First-principles data

According to r2SCAN, tetragonal YRbS4 in #125 has a square root of the c-axis mean-square displacement (MSD) of Rb at 298 K of 0.120 angstrom, a u_rms,⊥c(Rb, 298 K) of 0.153 angstrom, a square root of the c-axis mean-square displacement (MSD) of Y at 298 K of 0.106 angstrom, a u_rms,⊥c(Y, 298 K) of 0.084 angstrom, a square root of the c-axis mean-square displacement (MSD) of S at 298 K of 0.114 angstrom and a u_rms,⊥c(S, 298 K) of 0.096 angstrom.

At the r2SCAN level, orthorhombic Pd3Ta2S8 in #55 shows a Pd rms displacement from equilibrium along a, ⟨u_a²⟩^(1/2), at 298 K of 0.087 angstrom, a root-mean-square displacement of palladium atoms along b at 298 K of 0.088 angstrom, a square root of the c-axis mean-square displacement (MSD) of Pd at 298 K of 0.086 angstrom, a Ta rms displacement from equilibrium along a, ⟨u_a²⟩^(1/2), at 298 K of 0.081 angstrom, a root-mean-square displacement of tantalum atoms along b at 298 K of 0.083 angstrom and a square root of the c-axis mean-square displacement (MSD) of Ta at 298 K of 0.073 angstrom.

At the r2SCAN+rVV10 level, tetragonal SnCaS2F in #129 shows a square root of the c-axis mean-square displacement (MSD) of F at 298 K of 0.104 angstrom and a u_rms,⊥c(F, 298 K) of 0.089 angstrom.

At the r2SCAN+rVV10 level, NaBr·2H2O in P21/c shows a H rms displacement from equilibrium along a, ⟨u_a²⟩^(1/2), at 298 K of 0.230 angstrom, a root-mean-square displacement of hydrogen atoms along b at 298 K of 0.247 angstrom, a square root of the c-axis mean-square displacement (MSD) of H at 298 K of 0.242 angstrom, a Br rms displacement from equilibrium along a, ⟨u_a²⟩^(1/2), at 298 K of 0.172 angstrom, a root-mean-square displacement of bromine atoms along b at 298 K of 0.181 angstrom and a square root of the c-axis mean-square displacement (MSD) of Br at 298 K of 0.165 angstrom.

According to r2SCAN, BiRuS in P21/c has a S rms displacement from equilibrium along a, ⟨u_a²⟩^(1/2), at 298 K of 0.065 angstrom, a root-mean-square displacement of sulfur atoms along b at 298 K of 0.065 angstrom and a square root of the c-axis mean-square displacement (MSD) of S at 298 K of 0.065 angstrom.

At the r2SCAN level, triclinic RuLaCa2O6 in #2 shows a Ca rms displacement from equilibrium along a, ⟨u_a²⟩^(1/2), at 298 K of 0.086 angstrom, a root-mean-square displacement of calcium atoms along b at 298 K of 0.080 angstrom, a square root of the c-axis mean-square displacement (MSD) of Ca at 298 K of 0.102 angstrom, a La rms displacement from equilibrium along a, ⟨u_a²⟩^(1/2), at 298 K of 0.079 angstrom, a root-mean-square displacement of lanthanum atoms along b at 298 K of 0.075 angstrom and a square root of the c-axis mean-square displacement (MSD) of La at 298 K of 0.072 angstrom.

At the r2SCAN level, tetragonal CdBaAsF in #129 shows a square root of the c-axis mean-square displacement (MSD) of Ba at 298 K of 0.108 angstrom, a u_rms,⊥c(Ba, 298 K) of 0.099 angstrom, a square root of the c-axis mean-square displacement (MSD) of Cd at 298 K of 0.122 angstrom, a u_rms,⊥c(Cd, 298 K) of 0.105 angstrom, a square root of the c-axis mean-square displacement (MSD) of As at 298 K of 0.105 angstrom and a u_rms,⊥c(As, 298 K) of 0.098 angstrom.

At the r2SCAN level, SrYCuSe2S in Cmcm shows a Cu rms displacement from equilibrium along a, ⟨u_a²⟩^(1/2), at 298 K of 0.130 angstrom, a root-mean-square displacement of copper atoms along b at 298 K of 0.116 angstrom, a square root of the c-axis mean-square displacement (MSD) of Cu at 298 K of 0.108 angstrom, a Se rms displacement from equilibrium along a, ⟨u_a²⟩^(1/2), at 298 K of 0.088 angstrom, a root-mean-square displacement of selenium atoms along b at 298 K of 0.090 angstrom and a square root of the c-axis mean-square displacement (MSD) of Se at 298 K of 0.099 angstrom.

According to r2SCAN+U, LiNbO3-type ULiO3 has a square root of the c-axis mean-square displacement (MSD) of Li at 298 K of 0.344 angstrom, a u_rms,⊥c(Li, 298 K) of 0.102 angstrom, a square root of the c-axis mean-square displacement (MSD) of U at 298 K of 0.058 angstrom, a u_rms,⊥c(U, 298 K) of 0.065 angstrom, a square root of the c-axis mean-square displacement (MSD) of O at 298 K of 0.108 angstrom and a u_rms,⊥c(O, 298 K) of 0.092 angstrom.

According to r2SCAN, CuHPO4 in R-3 has a square root of the c-axis mean-square displacement (MSD) of Cu at 298 K of 0.084 angstrom, a u_rms,⊥c(Cu, 298 K) of 0.089 angstrom, a square root of the c-axis mean-square displacement (MSD) of H at 298 K of 0.179 angstrom, a u_rms,⊥c(H, 298 K) of 0.160 angstrom, a square root of the c-axis mean-square displacement (MSD) of P at 298 K of 0.079 angstrom and a u_rms,⊥c(P, 298 K) of 0.078 angstrom.

At the r2SCAN+rVV10 level, monoclinic AlBiSe in #11 shows a Bi rms displacement from equilibrium along a, ⟨u_a²⟩^(1/2), at 298 K of 0.216 angstrom, a root-mean-square displacement of bismuth atoms along b at 298 K of 0.154 angstrom, a square root of the c-axis mean-square displacement (MSD) of Bi at 298 K of 0.137 angstrom, an Al rms displacement from equilibrium along a, ⟨u_a²⟩^(1/2), at 298 K of 0.155 angstrom, a root-mean-square displacement of aluminum atoms along b at 298 K of 0.117 angstrom and a square root of the c-axis mean-square displacement (MSD) of Al at 298 K of 0.135 angstrom.

At the r2SCAN level, hexagonal GaMnGd3S7 in #173 shows a square root of the c-axis mean-square displacement (MSD) of Gd at 298 K of 0.093 angstrom, a u_rms,⊥c(Gd, 298 K) of 0.091 angstrom, a square root of the c-axis mean-square displacement (MSD) of Mn at 298 K of 0.094 angstrom, a u_rms,⊥c(Mn, 298 K) of 0.100 angstrom, a square root of the c-axis mean-square displacement (MSD) of Ga at 298 K of 0.078 angstrom and a u_rms,⊥c(Ga, 298 K) of 0.094 angstrom.

According to r2SCAN, rhombohedral Y2CSe in #160 has a square root of the c-axis mean-square displacement (MSD) of Y at 298 K of 0.067 angstrom, a u_rms,⊥c(Y, 298 K) of 0.070 angstrom, a square root of the c-axis mean-square displacement (MSD) of C at 298 K of 0.080 angstrom, a u_rms,⊥c(C, 298 K) of 0.083 angstrom, a square root of the c-axis mean-square displacement (MSD) of Se at 298 K of 0.072 angstrom and a u_rms,⊥c(Se, 298 K) of 0.078 angstrom.

According to r2SCAN, M'-TaTmO4 has an O rms displacement from equilibrium along a, ⟨u_a²⟩^(1/2), at 298 K of 0.074 angstrom, a root-mean-square displacement of oxygen atoms along b at 298 K of 0.076 angstrom and a square root of the c-axis mean-square displacement (MSD) of O at 298 K of 0.077 angstrom.

According to r2SCAN+U, buetschliite-type K2MnSe2O6 has a square root of the c-axis mean-square displacement (MSD) of K at 298 K of 0.116 angstrom, a u_rms,⊥c(K, 298 K) of 0.153 angstrom, a square root of the c-axis mean-square displacement (MSD) of Mn at 298 K of 0.105 angstrom, a u_rms,⊥c(Mn, 298 K) of 0.092 angstrom, a square root of the c-axis mean-square displacement (MSD) of Se at 298 K of 0.095 angstrom and a u_rms,⊥c(Se, 298 K) of 0.092 angstrom.

According to r2SCAN+U, monoclinic NiP2O6 in #15 has an O rms displacement from equilibrium along a, ⟨u_a²⟩^(1/2), at 298 K of 0.082 angstrom, a root-mean-square displacement of oxygen atoms along b at 298 K of 0.096 angstrom and a square root of the c-axis mean-square displacement (MSD) of O at 298 K of 0.085 angstrom.

At the r2SCAN level, MoSi2-type PdTi2 in #139 shows a square root of the c-axis mean-square displacement (MSD) of Ti at 298 K of 0.072 angstrom, a u_rms,⊥c(Ti, 298 K) of 0.068 angstrom, a square root of the c-axis mean-square displacement (MSD) of Pd at 298 K of 0.085 angstrom and a u_rms,⊥c(Pd, 298 K) of 0.088 angstrom.

At the r2SCAN level, SrLaAl3O7 in Cmm2 shows a Sr rms displacement from equilibrium along a, ⟨u_a²⟩^(1/2), at 298 K of 0.071 angstrom, a root-mean-square displacement of strontium atoms along b at 298 K of 0.097 angstrom, a square root of the c-axis mean-square displacement (MSD) of Sr at 298 K of 0.082 angstrom, a La rms displacement from equilibrium along a, ⟨u_a²⟩^(1/2), at 298 K of 0.087 angstrom, a root-mean-square displacement of lanthanum atoms along b at 298 K of 0.062 angstrom and a square root of the c-axis mean-square displacement (MSD) of La at 298 K of 0.073 angstrom.

At the r2SCAN level, monoclinic ScBiO3 in #14 shows a Bi rms displacement from equilibrium along a, ⟨u_a²⟩^(1/2), at 298 K of 0.100 angstrom, a root-mean-square displacement of bismuth atoms along b at 298 K of 0.080 angstrom, a square root of the c-axis mean-square displacement (MSD) of Bi at 298 K of 0.076 angstrom, a Sc rms displacement from equilibrium along a, ⟨u_a²⟩^(1/2), at 298 K of 0.077 angstrom, a root-mean-square displacement of scandium atoms along b at 298 K of 0.071 angstrom and a square root of the c-axis mean-square displacement (MSD) of Sc at 298 K of 0.082 angstrom.

According to r2SCAN+U, brownmillerite GaMnSr2O5 has a Sr rms displacement from equilibrium along a, ⟨u_a²⟩^(1/2), at 298 K of 0.073 angstrom, a root-mean-square displacement of strontium atoms along b at 298 K of 0.083 angstrom, a square root of the c-axis mean-square displacement (MSD) of Sr at 298 K of 0.082 angstrom, a Mn rms displacement from equilibrium along a, ⟨u_a²⟩^(1/2), at 298 K of 0.108 angstrom, a root-mean-square displacement of manganese atoms along b at 298 K of 0.055 angstrom and a square root of the c-axis mean-square displacement (MSD) of Mn at 298 K of 0.054 angstrom.

At the r2SCAN level, KAlF4 in P21/m shows a F rms displacement from equilibrium along a, ⟨u_a²⟩^(1/2), at 298 K of 0.126 angstrom, a root-mean-square displacement of fluorine atoms along b at 298 K of 0.104 angstrom and a square root of the c-axis mean-square displacement (MSD) of F at 298 K of 0.122 angstrom.

At the r2SCAN level, YAlTeO6 in P-31c shows a square root of the c-axis mean-square displacement (MSD) of O at 298 K of 0.076 angstrom and a u_rms,⊥c(O, 298 K) of 0.072 angstrom.

At the r2SCAN level, monoclinic Sr3SeO6 in #14 shows an O rms displacement from equilibrium along a, ⟨u_a²⟩^(1/2), at 298 K of 0.103 angstrom, a root-mean-square displacement of oxygen atoms along b at 298 K of 0.103 angstrom and a square root of the c-axis mean-square displacement (MSD) of O at 298 K of 0.104 angstrom.

At the r2SCAN+U level, LuMnO3 in Pnma shows an O rms displacement from equilibrium along a, ⟨u_a²⟩^(1/2), at 298 K of 0.077 angstrom, a root-mean-square displacement of oxygen atoms along b at 298 K of 0.078 angstrom and a square root of the c-axis mean-square displacement (MSD) of O at 298 K of 0.074 angstrom.